{"compound": "V_N–H complex near the Al2O3/GaN(0001) interface", "system": "N-face GaN(000-1)/Al2O3, interface no. 2, 0.9 Å on the GaN side", "method": "HSE06", "remark": "one site in one model; includes a wider rearrangement of the stack; not checked against measurements", "Eb (positive = bound) vs. H_i at 5.1 Å depth in GaN, EF = E_CBM of GaN [eV]": 1.21}